Simulation summary

| Formula | Theory | Result |
|---|---|---|
| atomic oxygen on the Pd monolayer supported on Rh/Ru(0001) | BEEF-vdW (VASP, free layers: 2, k points: 18, layers: 4) | O adsorption energy at 1/4 ML coverage -0.66 eV; work function at 1/4 ML relative to the clean surface 0.81 eV |
| a Σ3(112) grain boundary in W with H in hole 3 and P for its tight atom | r2SCAN (VASP, on a learned potential's structure, coarse mesh, spin orbit: True) | mean segregation energy ΔE$_{seg}$ per point defect -0.52 eV; grain boundary energy -0.55 J m-2 |
| O adsorbed on monolayer Pd on Ru(0001) under -1.3% strain | BEEF-vdW (Quantum ESPRESSO, free layers: 2, k points: 12, layers: 4) | O adsorption energy at 1/4 ML coverage -0.53 eV |
| Sb-doped a-Ni$_{0.50}$Si$_{0.50}$/Si contact sample 4 (dopant on Si site 1, layer 1, coordination: 1 Ni + 3 Si) | a tunnelling model on HSE06 with spin–orbit coupling | log₁₀ of contact resistivity ρ$_c$ in Ω-cm² -8.84 |
| boron incorporated in the film on the silicon site surrounded by 2 titanium and 4 silicon atoms (site 3) in sample 3 of silicon contacted with amorphous Ti$_{0.33}$Si$_{0.67}$ | r2SCAN meta-GGA | dopant-induced volume change -1.15 Å3; energy remaining after the dopant is removed 0.0019 eV; absolute residual volume change after dopant removal 0.24 Å3 |
| O/Pd(1 ML)/Ir(111) | r2SCAN (our DFT code, free layers: 2, k points: 12, layers: 4) | O adsorption energy at 1/4 ML coverage -1.18 eV |
| O2 on Pt(111) at +3% strain, with oxygen at 3/4 ML | r2SCAN (VASP, free layers: 2, k points: 12, layers: 4) | activation energy for O$_2$ dissociation 1.48 eV; ΔE for dissociative adsorption of O$_2$ 0.61 eV; electron work function prior to the arrival of O$_2$ 6.37 eV |
| Σ13(320) iridium grain boundary with chlorine replacing the host atom at the large-volume site | r2SCAN (our DFT code, on a learned potential's structure, mesh ang: 32) | mean segregation energy ΔE$_{seg}$ per point defect -3.33 eV |
| Si(001)/SiO$_2$ interfacial H hop (path Si⁰-Si³⁺-O, model B, entry #54, r(Si-Si) = 2.34 Å, θ(Si-O-Si) = 153°) | r2SCAN (CP2K, relaxed, mesh: 3, mesh basis: TZV2P) | E$_m$ 1.22 eV |
| O hopping along O-Si⁴⁺-O in amorphous SiO2, model C (around 55: Si-O-Si 131° and 142°) at -2.2% strain | r2SCAN (VASP, on a learned potential's structure) | E$_m$ 1.83 eV |
| the insertion of GaH into H3SiH2Si-NH2 | ωB97M-V (Psi4) | insertion TS energy relative to isolated reactants 66.44 kJ/mol |
| (11$\bar{2}$4) GB in Ru | r2SCAN meta-GGA | grain boundary energy 1.939 J m-2; volume expansion per unit boundary area 0.342 angstrom; specific resistance 0.783 fΩ m² |
| Σ5(310) CSL boundary in W decorated with N at interstice no. 1 | r2SCAN meta-GGA | mean segregation energy ΔE$_{seg}$ per point defect -1.90 eV; grain boundary energy 0.47 J m-2; volume expansion per unit boundary area 0.434 angstrom |
| Mo Σ3(111) with S_i at each of GB sites 1 and 3 | r2SCAN (our DFT code, on a learned potential's structure, coarse mesh) | mean segregation energy ΔE$_{seg}$ per point defect -2.23 eV |
| oxygen adlayer on a Re(0001) slab at -2% strain with the second metal layer replaced by Tc | r2SCAN (our DFT code, free layers: 3, k points: 18, layers: 6) | O adsorption energy at 1/4 ML coverage -3.66 eV; work function at 1/4 ML relative to the clean surface 0.14 eV |
| I hopping along Si³⁺-Si³⁺-O in amorphous SiO2 with an oxygen vacancy (entry 3: Si-Si 2.32 Å, Si-O-Si 119°) | HSE06 (CP2K, on relaxed structures, auxiliary basis: admm-tz2p) | formation energy E$_f$ relative to the atom in bulk crystalline Si -2.01 eV |
| O adsorbed on monolayer Ti on Re(0001) under +3% strain | the mean of r2SCAN and BEEF-vdW | O adsorption energy at 1/4 ML coverage -6.52 eV; work function at 1/4 ML relative to the clean surface 0.19 eV; energy of interchanging the first and second layers of the O-covered surface 1.0 eV/atom |
| GeH$_2$ + H$_3$C–SiH$_3$ insertion reaction | CCSD(T) at the basis limit | insertion TS energy relative to isolated reactants 73.87 kJ/mol; E(products) − E(reactants) -148.74 kJ/mol; singlet-triplet energy difference of the attacking reactant 112.28 kJ/mol |
| O-covered Cu(111) under a strain of +0.5% | HSE06 (VASP, free layers: 2, layers: 4) | O adsorption energy at 1/4 ML coverage -1.45 eV; differential E$_{ad}$ of O (θ from 1/4 to 1/2 ML) 0.26 eV; work function at 1/4 ML relative to the clean surface 1.12 eV |
| As for Si in plane 4 (site 1, with 4 Si as neighbours) at a contact of amorphous Ti0.50Si0.50 on Si, sample 3 | HSE06 (our DFT code, unrelaxed, k points: 2) | segregation energy relative to the bulk -0.03 eV; electron Schottky barrier shift Δφ$_{Bn}$ -0.439 eV |
| P dopant occupying Si site 1 in layer 1 of an amorphous Ti$_{0.33}$(Si,Ge)0.67 contact to Si$_{0.5}$Ge$_{0.5}$ (2 Ge and 2 Si nearest neighbors, sample 2) | HSE06 with spin–orbit coupling | segregation energy relative to the bulk -1.07 eV; electron Schottky barrier shift Δφ$_{Bn}$ -0.250 eV |
| O$_{ads}$ on W(110) covered with one monolayer of Mo and then dosed with 13.7 L of O$_2$ at 350 K | r2SCAN (VASP) | E$_{ad}$ of the most recently adsorbed O atoms -4.20 eV; mean ΔE$_{ads}$ per adsorbed O atom -4.40 eV |
| Σ17(410) grain boundary in Cu with C in hole 1 and O in hole 2 and O in hole 3 and C for its roomy atom | r2SCAN (CP2K, on a learned potential's structure) | specific resistance 1.377 fΩ m² |
| oxygen on a monolayer of Pt on Ru(0001), after 30 L of O2 at 200 K | kinetic Monte Carlo on BEEF-vdW (VASP) | O coverage 0.00 ML |